DFT-r2SCAN predicts that a neutral O vacancy (VO) in NbO2F (niobium dioxyfluoride) in Cc, #9 (O-rich regime) has a formation energy of 4.36 eV. DFT-r2SCAN predicts that the (01-1) facet of Ba8Pt8Te8SO47 in P1, #1 (remark: may be polar) has a surface energy γ of 0.97 J/m2.